triclinic K4CoGe2O7 (P-1, triclinic) | DFT (r2SCAN) | magnetic moment: 0.21 μB per atom
CaMnTe2 (C2/m), -2.25% uniaxial strain along [010], other dimensions held | DFT (PBE) | magnetic moment: 0.00 μB per atom
rhombohedral nickel manganese oxide (NiMn3O7) (R-3, rhombohedral) | DFT (r2SCAN) | magnetic moment: 0.64 μB per atom
Co2OS (R-3m), spins ferromagnetic | DFT (PBEsol) | magnetic moment: 0.62 μB per atom
LaIrNiAs2 (P3221) | DFT (PBE) | magnetic moment: 0.00 μB per atom
tetragonal FePtNi6 intermetallic (P4/mmm, tetragonal) | DFT (r2SCAN) | magnetic moment: 0.96 μB per atom
tetragonal La4Ni3O10, +0.8% equibiaxial strain in (001) | DFT (PBEsol) (remark: doubtful) | magnetic moment: 0.04 μB per atom
D022 VPd3 (I4/mmm, tetragonal), +2.4% equibiaxial strain in (001) | DFT (PBE) | magnetic moment: 0.14 μB per atom
tetragonal RuCoSnAl intermetallic (P4mm, tetragonal), +2% (001) biaxial strain, out-of-plane dimension fixed | DFT (PBE) | magnetic moment: 0.11 μB per atom
Fe2SeTe (P4mm) | DFT (LDA) | magnetic moment: 1.05 μB per atom
monoclinic scandium manganese iron oxide (ScMn5Fe2O12) (C2/m, monoclinic) | DFT (r2SCAN) | magnetic moment: 1.49 μB per atom
orthorhombic niobium titanium oxide (NbTi3O8) (C222, orthorhombic), +0.5% equibiaxial strain in (001) | DFT (PBE) | magnetic moment: 0.03 μB per atom
tetragonal lanthanum titanium aluminum oxide (La3TiAl2O9) (P4/mmm, tetragonal) | DFT (LDA) | magnetic moment: 0.00 μB per atom
rhombohedral NiPt intermetallic (R-3m, rhombohedral), P = 1.5 GPa | DFT (PBEsol) | magnetic moment: 0.49 μB per atom [expt.: NiPt (disordered, Fm-3m) at ambient pressure: saturation moment per atom 0.25 μB (disordered, vibrating sample magnetometer)]
orthorhombic MnFeCo2Ni4 intermetallic (Pmm2, orthorhombic) | DFT (PBEsol) | magnetic moment: 1.29 μB per atom
hexagonal FeVN2Br2 (P-6m2, hexagonal) | DFT (PBEsol) | magnetic moment: 0.75 μB per atom